First-principles data

## Mn2Co3Al (space group Cmmm), temperature: 600
Boltzmann equation in PET-OMat, on a structure that the potential relaxed and DFT didn't results
mean width of the phonons, as a share of their frequency, at 600 K by the Boltzmann equation in a learned potential: 1.11 %
share of the lattice thermal conductivity that is tunnelling between modes at 600 K by the Boltzmann equation in a learned potential: 3.13 %
share of the heat-carrying phonons' scattering that is by four-phonon collisions at 600 K by the Boltzmann equation in a learned potential: 17.7 %
free path beyond which half of the heat is carried at 600 K by the Boltzmann equation in a learned potential: 10.9 nm